Computed values

We ran DFT-HSE06 on the point defect Rh(Ti) in rutile TiO₂ (charge 0, spin 1/2, about C2h symmetry, nucleus: O with 2 Ti at 1.93 to 1.98 Å and 1 Rh at 1.98 Å, 1.98 Å from the atom with the most spin, mean of 2 alike) and found that its isotropic ¹⁷O HFCC is -3.87 MHz, its uniaxial hyperfine constant b of the oxygen-17 nucleus (A∥ = a + 2b) is -8.38 MHz, its ¹⁷O quadrupolar coupling constant CQ is -5.01 MHz, its EFG asymmetry (Vxx − Vyy)/Vzz is 0.38, its spin-up minus spin-down electron count in the atom's Voronoi cell is 0.042 electrons and its PAW-sphere s spin population of the atom is 0.001 electrons. We ran r2SCAN on HSE06 geometries on the point defect Cr(Si) in Si₂N₂O [Cmc2₁, No. 36] (charge +1, spin 1/2, about C1 symmetry, nucleus: Si with 1 O at 1.61 Å and 3 N at 1.71 to 1.77 Å, 3.02 Å from the atom with the most spin) and found that its spin-up minus spin-down electron count in the atom's Voronoi cell is 0.010 electrons. When the reaction Ru(cymene)(tmm)* → Ru(tmm)* + cymene* on Ru(0001) precovered with 5.0 H per nm² (1.59 nm² cell, cymene: p-cymene, tmm: trimethylenemethane) is calculated with harmonic transition-state theory on r2SCAN+rVV10//rev-vdW-DF2 (remark: the same calculation in rev-vdW-DF2 missed its lab check on clean surfaces' barriers; the search may have missed a lower arrangement of the layer; the saddle is mainly another motion than the bond's breaking; may be too fast, as any rise to the separated fragments isn't counted), the log₁₀ of the forward rate constant kf (s⁻¹) at 200 °C is 3.7, the log₁₀ of the forward rate constant kf (s⁻¹) at 300 °C is 5.3 and the log₁₀ of the forward rate constant kf (s⁻¹) at 400 °C is 6.3. When CN* on SiCl-precovered Ni-terminated δ-Ni₂Si(100) (cell axes ordered b < a < c, 8.6 SiCl per nm²) (1.05 nm² cell) is calculated with rev-vdW-DF2 (remark: this method missed its lab check on clean surfaces; the layer has a lower arrangement that the search missed), the formation energy taking CH₄(g), NH₃(g) and H₂(g) as reference states is 3.55 eV and the change in adsorbate binding energy from the clean surface (positive = weakened, negative = strengthened) is 1.60 eV. When gaseous InH(NMe2)2 (name: bis(dimethylamido)hydridoindium) is calculated with binary-encounter-Bethe (BEB) theory on G0W0 levels//ωB97X-D3(BJ) (remark: not checked against measurements), the Maxwellian electron-impact ionization rate coefficient at Te = 2 eV is 9.7e-16 m³/s, the Maxwellian electron-impact ionization rate coefficient at Te = 3 eV is 6.1e-15 m³/s, the Maxwellian electron-impact ionization rate coefficient at Te = 5 eV is 3.4e-14 m³/s and the Maxwellian electron-impact ionization rate coefficient at Te = 10 eV is 1.6e-13 m³/s. We ran a mean-field microkinetic model on rev-vdW-DF2 (worse than guessing on published processes) on thermal ALD of MoSi2 on Mo/Si-terminated tetragonal MoSi2(110) from MoBr4, then SiH3N(CH3)2 (doses: 10 Pa for 2 s then 100 Pa for 10 s, with 5 s purges) (remark: this model missed its lab check; growth from the precursor alone may be false; saturation is unsure, as dense layers rebuild the surface; no growth of MoSi2; that may be false, as this functional puts deposition too far uphill) and found that its net growth per cycle of molybdenum at a deposition temperature of 200 °C is 0.044 atoms/nm² and its net growth per cycle of silicon at a deposition temperature of 200 °C is 0.087 atoms/nm². We ran r2SCAN molecular dynamics on the recoil ejection of Ta from the surface of bare cubic TaN(100) (kick along the outward normal to the Ta atom, which has 5 Ta-N bonds to the surface and lies 0.35 Å below the highest atom, 0.77 nm² cell at 0 K, one trajectory after a recoil of 9.477 eV) and found that its net potential-energy increase ΔEp after 204.48 fs is 8.48 eV and its net potential-energy increase ΔEp after 269.04 fs is 8.47 eV. We ran DFT-PBEsol on the band of the Si-H stretch of SiH bonded to three Si (one mode per cell) beside the reacting site before the step SbH3(g) → SbH2* + H* (at two bonded surface atoms (bare Si and bare Si)) on otherwise H-terminated Si(110) (1.3 nm² cell) (remark: not checked against measurements; rough, from few k-points) and found that its in-plane infrared intensity Ix + Iy per cell is 68 km/mol. We ran DFT-HSE06 on a nearest-neighbor N(O)–V(Mg) pair in periclase (MgO) (charge +1, spin 1, about Cs symmetry, nucleus: O with 5 Mg at 1.98 to 2.07 Å, 2.54 Å from the atom with the most spin, mean of 2 alike) and found that its ¹⁷O principal hyperfine coupling constant (smallest in magnitude) is -4.07 MHz, its ¹⁷O principal hyperfine coupling constant (middle by magnitude) is -4.31 MHz, its largest-magnitude principal value of the ¹⁷O hyperfine tensor is -18.4 MHz and its core-polarization contribution to the ¹⁷O isotropic hyperfine coupling constant is 3.72 MHz. When a nearest-neighbor Ga(Si)–Ge(Si) pair in low quartz (SiO₂) (charge +1, spin 1, about C1 symmetry, nucleus: O with 1 Ge at 1.83 Å and 1 Ga at 1.95 Å, with the most spin) is calculated with DD-PBE0 on HSE06 geometries, the isotropic ¹⁷O HFCC is -32.1 MHz, the uniaxial hyperfine constant b of the oxygen-17 nucleus (A∥ = a + 2b) is -69.7 MHz, the ¹⁷O quadrupolar coupling constant CQ is -14.5 MHz and the spin-up minus spin-down electron count in the atom's Voronoi cell is 0.957 electrons. When a Si atom (bonded to 3 N at 1.77 to 1.85 Å; 0.0 Å from the defect's centre; 5.2 Å into the amorphous Si3N4 from the interface at the N face (000-1) of GaN) at a Si dangling bond (backed by three N) (charge -1; 5.2 Å into the amorphous Si3N4 from the interface at the N face (000-1) of GaN) in a stack of Si₃N₄/GaN system (polar GaN orientations) is calculated with r2SCAN ΔSCF on HSE06 geometries (remark: atoms' shifts narrowly missed their lab check; one small model of the interface; the frozen core made Si's shifts 12% too large in test molecules), the silicon 2p binding energy minus its average over the interior of the amorphous Si₃N₄ lacking the defect is -2.54 eV. When zinc blende Al₀.₇₅Sc₀.₂₅N co-doped with 8.33% Mg and 8.33% Si on the cation sites (stress-free, one quasi-random Al28Sc12Si4Mg4N48 cell) is calculated with DFT-r2SCAN (remark: not checked against measurements), the ΔE relative to wurtzite is 111.6 meV per formula unit. When the reaction AlH2(Me-amd)* → AlH(Me-amd)* + H* on Al-terminated NiAl(100) (Me-amd: N,N'-dimethylacetamidinate) is calculated with harmonic transition-state theory on optB88-vdW//rev-vdW-DF2 (remark: the same calculation in rev-vdW-DF2 missed its lab check on barriers), the log₁₀ of the forward rate constant kf (s⁻¹) at 200 °C is 7.6, the log₁₀ of the forward rate constant kf (s⁻¹) at 300 °C is 8.6, the log₁₀ of the forward rate constant kf (s⁻¹) at 400 °C is 9.4, the log10(k_rev/s⁻¹) at 300 °C, per site at unit coverages is 8.5 and the log10 of the reaction probability per incident gas molecule at 300 °C is 0.0. When the aqueous cleavage of the Si-N bond of SiF3-N(SiH3)2 (a cluster model of silicon nitride) by water (no further explicit waters, etchant at 1 mol/L, associative path) is calculated with ωB97M-V/SMD//B3LYP-D4 (remark: this method missed its lab check; the change with temperature is unreliable; ωB97M-V's Si-N barriers are far below those from measured etch rates), the Δ‡G at 80 °C (greatest increase from the reactants or any preceding local minimum) is 119.7 kJ/mol, the log10 of the pseudo-first-order Eyring rate constant per bond in s⁻¹ at 80 °C in pure water is -4.8, the Δ‡G at 160 °C (greatest increase from the reactants or any preceding local minimum) is 128.0 kJ/mol and the log10 of the pseudo-first-order Eyring rate constant per bond in s⁻¹ at 160 °C in pure water is -2.5. When a free-standing (110) film of 10 cation layers cut from zinc blende (F-43m) ZnO (indexed on a 4.5 × 4.5 × 4.5 Å cell, 2×2 cell, with 3 HF taken up on each face per 58 Å² cell) is calculated with r2SCAN+rVV10 (remark: not checked against measurements; sensitive to the arrangement of H; the k-mesh can miss a band edge), the two-surface average ionization energy (IE) is 6.50 eV, the Eea averaged over the two sides is 5.05 eV and the calculated band-gap energy (counting any surface states) is 1.45 eV. We ran r2SCAN with HSE06 band edges on interstitial Ta in BN [F-43m] (remark: a lower state may be missing; not converged with the cell's size; spin-orbit coupling matters here, and is left out; less sure for a partly filled d or f shell; an unsure finite-size correction; the host's gap may be too narrow; the guest may have taken a host atom's site) and found that its charge-state transition level (3+/1+) referenced to the VBM is 1.93 eV and its charge-state transition level (3+/1+) under the CBM is 3.86 eV. We ran RPBE//rev-vdW-DF2 on the ligand-loss step Al(CH₃CH(CH₂)CH₃)Cl_ads → AlCl_ads + CH₃CH(CH₂)CH₃_ads on the Al/Ru-terminated RuAl(110) slab (remark: this method puts whole depositions too far uphill) and found that its ΔE_rxn (species adsorbed separately) is -0.16 eV. We ran r2SCAN with HSE06 band edges on the point defect Ag(Hf) in ordered Hf₀.₅Zr₀.₅O₂ [P2₁, No. 4] (an ordered alloy, in the growth that favours it most, with chemical potentials relative to the elements of 0 eV for Ag and -9.21 eV for Hf) (remark: not checked against measurements) and found that its formation energy in the +1 charge state with the Fermi level at the valence band maximum is 3.06 eV, its formation energy in the 0 charge state with the Fermi level at the valence band maximum is 3.80 eV, its formation energy in the -1 charge state with the Fermi level at the valence band maximum is 5.12 eV, its formation energy in the -2 charge state with the Fermi level at the valence band maximum is 7.15 eV, its formation energy in the -3 charge state with the Fermi level at the valence band maximum is 10.13 eV and its defect formation energy at mid-gap is 1.45 eV. We ran rev-vdW-DF2//r2SCAN+rVV10 on the etch reaction ZnF2(s) + PEt3(g) → ZnF2(PEt3)(g) of periodic bulk crystal of ZnF₂ [P42/mnm] (remark: only r2SCAN+rVV10 has a lab check's verdict) and found that its energy change of the overall reaction per etched atom is 1.10 eV. When the fourth transition state in the aqueous cleavage of the Si-O bond of Si(NH2)2(OH)-OSiH3 (a cluster model of silicon oxynitride) by HO2⁻ (keeping its O-O bond) (3 further explicit waters, etchant at 1 mol/L, associative path; at this point: Si-O breaks) is calculated with B3LYP-D4/C-PCM, the d(Si–O) for the bond to the leaving group is 2.502 angstrom and the modulus of the imaginary frequency ωi is 129 cm^-1. When SiH₂CH₃ adsorbate on tetragonal WSi₂(112) (Si termination) precovered with N(CH₃)₂ at 4.0 nm⁻² (1.24 nm² cell) is calculated with optB88-vdW//rev-vdW-DF2 (remark: the same calculation in rev-vdW-DF2 missed its lab check on clean surfaces; an adsorbed state may be short-lived), the change in adsorbate binding energy from the clean surface (positive = weakened, negative = strengthened) is 0.48 eV. When a nearest-neighbor Si(La)–Sr(La) pair in A-La₂O₃ (charge 0, C1 but nearly Cs symmetry, local vibrational mode: the highest of 4, mainly a stretch of O-Si) is calculated with DFT-r2SCAN, the mode kinetic energy fraction on the defect Si is 0.47, the KE(O)/KE(mode) for O at 1.65 Å from defect Si (higher ratio of 2 such atoms) is 0.39, the mode kinetic energy fraction on O at 1.65 Å from the defect Si atom (lower value of 2 such neighbors) is 0.08, the fraction of the mode's kinetic energy on one O atom 1.66 Å from the defect Si atom is 0.04 and the tilt of the defect Si atom's oscillation direction away from the c-axis is 83 degrees. When the oxidative attack of H₂O₂ together with HCl on the Si–Si bond of the silicon model cluster SiH₂(SiH₃)-SiH₃ in water (3 further explicit waters, etchant at 1 mol/L, its parts already together, one-step oxidation) is calculated with ωB97M-V/SMD//B3LYP-D4 (remark: this method missed its lab check), the TS free energy vs. isolated reactants (2 new Si-O bonds, Si-Si and O-O cleaved, 2 H transfers) at 25 °C is 133.3 kJ/mol. We ran RPBE//rev-vdW-DF2 on CH3C(CH)(O)O adsorbed on Ir(100) (remark: the same calculation in rev-vdW-DF2 missed its lab check) and found that its formation energy taking CH₄(g), H₂O(g) and H₂(g) as reference states is 4.59 eV.